DFT results

Formula  Case  Functional  Result
H-covered 4H-SiC(0001) with bilayer steps  reaction SiH2Cl2(g) + H* → SiH2Cl* + HCl(g) (exchange with a surface group; the two bonds swap partners) at a surface C atom at a step's edge, 2.62 nm² cell  r2SCAN+rVV10  d(Si–C) at the TS (bond formed) 2.81 Å; d(Cl–H) at the TS (bond formed) 1.29 Å; TS bond length of the Si–Cl bond that is cleaved 4.27 Å; TS bond length of the C–H bond that is cleaved 4.00 Å; lower bound on the TS imaginary frequency 37 cm-1
Si(100)-(2×1) surface with every surface dimer terminated by one H per atom  etch step (*Si)2(*SiH)SiH + CF2(g) → (*Si)(*SiH)SiH-CF2-*Si (CF2 inserting into the Si-Si back bond), periodic surface cell, 1.18 nm² in area  r2SCAN+rVV10  Si-C distance at the transition state (a bond that the reaction forms, shorter of two) 2.03 Å; Si-C distance at the transition state (a bond that the reaction forms, longer of two) 2.66 Å; Si-Si distance at the transition state, a bond that the reaction breaks 2.48 Å; lower bound on the magnitude of the transition-state imaginary frequency 37 cm-1